DFT results

Sc4Zr2ZnGaC2 (I4/mmm, tetragonal) by DFT (PBEsol) → S-wave velocity of the polycrystalline material 4.339 km s⁻¹, Debye temperature derived from elastic moduli 548.6 K
Nb5Cu (P4/mmm, tetragonal) by HSE12s → theoretical band-gap energy 0.00 eV